Calculated properties

Calculations on MoO2Cl2 adsorbed on a full inhibitor layer of bis(dimethylamino)dimethylsilane (bound by SiMe2(NMe2)2 + H* → SiC4H12N* + C2H7N; 2.3 per nm²), less one molecule per cell, on hydroxylated m-ZrO2(-111) surface (4.5 bridging OH/nm²) (1.33 nm² cell) with r²SCAN+rVV10 yield a shortest distance from the molecule's Cl to the surface's Zr of 2.70 Å, a shortest distance from the molecule's O to the surface's Zr of 2.25 Å, a shortest distance from the molecule's Mo to the surface's O of 2.01 Å, a height of the precursor's Mo above the undisturbed layer's top heavy atom of -2.0 Å and a net Bader charge of the adsorbed molecule of -0.29 e.